Simulation summary

Task: estimate the r2SCAN + T-matrix and Boltzmann transport result for Co$_{\mathrm{Zn}}$ in zinc oxide (neutral, 3 unpaired electrons, 1e20 defects/cm³) (remark: this method missed its lab check; leaves out scattering by the defect's spin or reorientation; the change in the bonds probably reaches beyond the atoms calculated).
Answer: mean phonon-defect scattering rate at 1.5 THz (force-constant perturbation only) 0.071 ns⁻¹, mean phonon-defect scattering rate at 2 THz (force-constant perturbation only) 0.20 ns⁻¹, mean phonon-defect scattering rate at 3 THz (force-constant perturbation only) 1.3 ns⁻¹ and mean phonon-defect scattering rate at 4 THz (force-constant perturbation only) 1.2 ns⁻¹